Computed values

| Crystal | Case | Functional | Remark | Result |
|---|---|---|---|---|
| layered hexagonal (held flat) AlN with Mg on 16.7% of the cation sites and Si on 16.7% of the cation sites | clamped to the wurtzite phase's (0001) plane at -1% biaxial strain, one quasi-random Al32Mg8Si8N48 cell | DFT-LDA | not checked against measurements | lattice constant a 3.069 Å; c 4.454 Å |
| Ga,P-codoped polar orthorhombic Hf0.5Zr0.5O2 (Pca2₁) with 6.25% Ga and 6.25% P on the cation sites | stress-free, Hf14Zr14Ga2P2O64 SQS supercell, one configuration | DFT-LDA | not checked against measurements | lattice constant a 5.209 Å; cell parameter b 4.972 Å; c 5.030 Å |
| layered hexagonal ZnO alloyed with Li and Al (4.17% and 4.17% of the cation sublattice, respectively), flat layers imposed | stress-free, Zn44Li2Al2O48 SQS supercell, one configuration | GGA-PBEsol | not checked against measurements | lattice constant a 3.399 Å; c 4.460 Å |
| rock salt AlN with As on 8.33% of the anion sites | no external stress, supercell composition Al48N44As4 | r2SCAN+rVV10 | not checked against measurements | lattice constant a 4.211 Å |
| B1-phase AlN with Zn occupying 4.17% and Ge occupying 4.17% of cation sites | stress-free, Al44Zn2Ge2N48 SQS supercell, one configuration | GGA-PBEsol | not checked against measurements | lattice constant a 4.064 Å |
| B1-phase AlN with Ga occupying 8.33% and La occupying 8.33% of cation sites | stress-free, Al40Ga4La4N48 SQS supercell, one configuration | DFT-LDA | not checked against measurements | lattice constant a 4.176 Å |
| Sr/Si co-doped zinc-blende GaN (16.7% Sr and 16.7% Si, as fractions of cation sites) | stress-free, Ga32Sr8Si8N48 SQS supercell, one configuration | GGA-PBEsol | not checked against measurements | lattice constant a 4.606 Å |
| B1-phase GaN with Li occupying 16.7% and Nb occupying 16.7% of cation sites | stress-free, Ga32Li8Nb8N48 SQS supercell, one configuration | DFT-LDA | not checked against measurements | lattice constant a 4.235 Å |